Simulation summary

crystal  space group  system  theory  remark  result
zinc-blende boron phosphide  F-43m, no. 216  Cu interstitial (Cu_i), charge state +1  GGA-PBEsol  -  on-site force constant of Cu (in any direction) 9.4 eV/Å²
3C-silicon carbide  -  Cu substitutional on Si (CuSi), charge state 0, 3 unpaired spins  GGA-PBEsol  from a small supercell, whose images affect the defect strongly  on-site force constant of Cu (in any direction) 10.7 eV/Å²
α-Al2O3  R-3c  Cu on Al's site, neutral, 2 unpaired electrons  r²SCAN  -  on-site force constant of Cu (softest direction) 20.1 eV/Å²; on-site force constant of Cu (intermediate direction) 23.3 eV/Å²; on-site force constant of Cu (stiffest direction) 23.3 eV/Å²